Simulation summary

DFT-r2SCAN gives an In atom (bonded to 5 O; to 6 O without the defect; 2.68 Å from the defect) at interstitial H (charge +1; as a hydroxyl; nearest metals Zn at 2.4 Å, Zn at 2.5 Å, Zn at 2.6 Å, In at 2.7 Å and Zn at 2.8 Å) in amorphous ternary oxide containing indium and zinc in a mole ratio of 1 to 3 (remark: such values missed their lab check, which had only other elements; a learned potential made the glass; includes a lasting rearrangement of the glass) a ¹¹⁵In NQCC (C_Q) of -241 MHz and a quadrupole asymmetry parameter η of 0.60.

r²SCAN-D4//ωB97X-D3(BJ) predicts that dissociative electron ionisation of an isolated MoCl5(NH2) molecule into MoCl4(NH2)⁺, atomic chlorine and 2 outgoing electrons (remark: not checked against measurements) has a 0 K thermochemical threshold energy of 10.11 eV.

CCSD(T)//PBE0-D3(BJ) gives the gas-phase reaction ReF6 + NH3 → ReF5(NH2) + HF (remark: not checked against measurements; spin-orbit coupling is treated only roughly) a molar enthalpy of reaction, Δ_rH_m, at 298 K of -36.4 kJ mol⁻¹.

r²SCAN+rVV10 predicts that planar-constrained hexagonal h-Al0.75Sc0.25N with 12.5% of the cations replaced by B (stress-free, one quasi-random Al30Sc12B6N48 cell) (remark: not checked against measurements) has an energy relative to the wurtzite phase of 189.7 meV per formula unit.

DFT-r2SCAN predicts that cleavage through a sheet of Co on Al sites in the (111) plane of Al (space group Fm-3m) (3.63 Co per nm² or 1 per 4 primitive cells of the plane, neutral cell, cut between atomic planes 2.30 Å apart, with Co in the crystal before cleaving) has a QTAIM atomic charge q(Co) of -1.22 e, a minimum Co-Al distance of 2.675 Å, a Co site moment, m(Co) of 0.56 μB and a length increase ΔL perpendicular to the sheet of -0.26 Å.

B2GP-PLYP-D3(BJ)//ωB97X-D3(BJ) gives the gas-phase dissociative electron attachment e⁻ + PH(SiH3) → PH + SiH3⁻ (remark: not checked against measurements) a 0 K thermochemical threshold energy of 1.53 eV.

r²SCAN+rVV10 gives polar o-Hf0.5Zr0.5O2 with 6.25% of the cations replaced by Ti ((111) film at +3% biaxial strain, one quasi-random Hf15Zr15Ti2O64 cell) a Q_Bader(Ti), mean of 2.36 e, a Q_Bader(Hf), mean of 2.73 e, a Q_Bader(Zr), mean of 2.69 e and a Q_Bader(O), mean of -1.35 e.

rev-vdW-DF2 predicts that SiH2I on Co/Si-terminated CoSi(100) has a total net Bader charge summed over the adsorbate atoms of 0.01 e, a work function shift on adsorption at 1 adsorbate per 1.17 nm² of -0.07 eV and a highest-frequency harmonic mode of the adsorbate of 2126 cm-1.

PBEsol ΔSCF on r²SCAN+rVV10 geometries predicts that an O atom (bonded to C, and to Si and Ti of the surface) of intact adsorbed CF3COOH on TiSi2(001) (Strukturbericht C54, clean surface) (coverage 0.64 per nm²) (remark: not checked against measurements; the thin slab distorts; the surface is metastable, as it has a lower form) has an O 1s binding energy plus the adsorbate-free surface's work function minus the 1s binding energy of O bonded to C in gaseous CF3COOH of -3.23 eV.

ωB97M-V//ωB97X-D3(BJ) gives gaseous guan (name: the neutral radical of the N,N'-diisopropyl-2-dimethylamidoguanidinato ligand) a cation energy change on optimisation from the neutral molecule's geometry (cation isomerises) of -2.82 eV and an energy of the optimised anion relative to the vertically formed anion of -0.19 eV.

r²SCAN+rVV10//rev-vdW-DF2 gives an overlayer of CH3O on Si-terminated HfSi(210) (b < c < a setting) (1.07 nm² cell) (remark: not checked against measurements; the surface itself rearranges; at best metastable in rev-vdW-DF2; may be far too high, as forms that rebuild the surface were set aside) a coverage-dependent average formation energy per adsorbate, θ = 12.2 nm⁻², relative to CH4, H2O and H2 in the gas phase of 0.57 eV.

PBE0-D3(BJ)//ωB97X-D3(BJ) predicts that dissociative electron ionisation of an isolated BFI molecule into BF⁺, atomic iodine and 2 outgoing electrons (remark: not checked against measurements) has a 0 K thermochemical threshold energy of 12.46 eV.

DLPNO-CCSD(T)/CBS//B3LYP-D4 plus ωB97M-V/SMD solvation gives the aqueous cleavage of the Si-O bond of Si(OH)3-OH by F⁻ with NH4⁺ (3 further explicit waters, etchant at 1 mol/L, its parts already together, associative path) (remark: this method missed its lab check; the change with temperature is unreliable) a log10(k_Eyring/s⁻¹) per bond at 80 °C with 1 mol/L pre-associated etchant of 3.7.

r²SCAN+rVV10 gives a shorted capacitor of wurtzite Al0.67Sc0.33N (0001) between Pt(111) electrodes (8 cation planes thick, ordered alloy with zigzag chains of the rarer cation, fcc Pt strained to fit the film, abrupt single-domain model, with 2/3 N added for each outermost cation at its top interface, polarized away from the top interface) (remark: not checked against measurements; an electrode reconstructed; includes any change in the interface's reconstruction) an energy relative to the stoichiometric interface (N2 reference at 0 K, uncorrected) of 1.16 eV per N added.

r²SCAN+rVV10 with HSE06 band edges predicts that the Fe_Ge defect in cristobalite-like GeSe2 (space group I-42d) (remark: such peaks were too low in GaN; this method missed its lab check on levels) has an emission peak energy for radiative electron capture in charge state 0 of 1.47 eV.

CCSD(T)//ωB97X-D3(BJ) predicts that the gas-phase dissociation SiMeF3 → SiF3 + CH3 (remark: not checked against measurements) has a dissociation energy at 0 K of 4.37 eV.

ωB97M-V//ωB97X-D3(BJ) predicts that dissociative electron ionisation of isolated Fe(PF3)3 (products: Fe(PF3)2, PF3⁺, 2 e⁻) (remark: not checked against measurements) has a 0 K thermochemical threshold energy of 12.88 eV.

ωB97M-V//ωB97X-D3(BJ) gives the gas-phase dissociation Si(OH)(OEt)2 → Si(OH)(OEt) + OEt (remark: not checked against measurements; a structure keeps a stray imaginary mode) a dissociation energy at 0 K of 2.58 eV.

RPBE//r²SCAN+rVV10 predicts that the reaction Si-H* + Si(OEt)4 → Si-Si(OEt)3* + EtOH (ligand exchange on a hydrogen-ended surface) on Si(100)-(2×1), with one H on each dimer atom (1.18 nm² cell) (remark: not checked against measurements) has an adsorption energy prior to reaction, negative for binding of 0.39 eV, a reaction energy after desorption of the gaseous product, relative to the separated reactants of 1.20 eV, an energy of reaction from isolated reactants to isolated products, at the best site identified of 1.18 eV, an energy change from separated reactants to products still adsorbed on the surface of 1.57 eV and a desorption energy of the gaseous product of -0.37 eV.

rev-vdW-DF2 predicts that RhCl(PF3)2* + Al(CH3)2* → Al(CH3)2Cl* + Rh(PF3)2* on RhAl(110) (Al/Rh termination) (remark: this method missed its lab check; only an estimate, as no saddle converged; the top lies below the separated reactants or products) has an E_act vs. separately adsorbed reactants of -0.31 eV.

HISS gives a Si3≡Si• dangling bond near the HfO2/Si(001) interface (0.7 Å into the Si from interface 2, the lower (001) face of Si against HfO2, total charge 0, reaction: Si• + H2O → Si-OH + H) (remark: one path at one site in one model; the molecule starts bonded to another atom; the released atom ends up bonded, not free; an end point may not be fully relaxed; the path dips below its end; not checked against measurements) an energy difference between final and initial states, E_f − Ei of -0.34 eV.

PBEsol on rescaled r²SCAN geometries predicts that a free-standing 1.16 nm diameter [110] nanowire of RhSi (space group P213) (54 atoms per repeat, as Rh27Si27) has a g(EF), electronic density of states per atom at the Fermi level of 0.523 states/(eV atom).

scalar-relativistic r²SCAN predicts that an isolated I⁰–Ta⁰ atom pair (lowest electronic state found, head-on collision, by centre-of-mass energy) (remark: not checked against measurements; lacks spin-orbit coupling, which matters here) has a r_min(E = 1 eV) of 2.036 Å, a r_min(E = 3 eV) of 1.957 Å, a r_min(E = 10 eV) of 1.788 Å, a r_min(E = 30 eV) of 1.564 Å, a r_min(E = 100 eV) of 1.270 Å and a r_min(E = 300 eV) of 1.002 Å.

PBEsol + Boltzmann transport gives MnP-type NiSi(010) with a flat, clean surface (primitive surface cell) (remark: the same calculation in r2SCAN missed its lab check on pure metals) a surface diffuseness 1 − p (0 = fully specular) of 0.366, an excess resistivity × film thickness per surface, thick-film limit, mean over current directions of 7.95 μΩ cm nm, a one surface's contribution to (ρ − ρ0)d in a thick film with current along [100] of 5.36 μΩ cm nm, a one surface's contribution to (ρ − ρ0)d in a thick film with current along [001] of 10.54 μΩ cm nm, a pre-relaxation diffuseness 1 - p of electron scattering (0 if perfectly specular) of 0.319 and a (ρ − ρ_bulk)·d per surface of a thick film in the fully diffuse limit of 21.74 μΩ cm nm.